crystal	space group	theory	mean density of states in a window of roughly ±0.2 eV centred on E_F [states/eV per atom]
Mo4W3Al	Pmmm	WC	0.787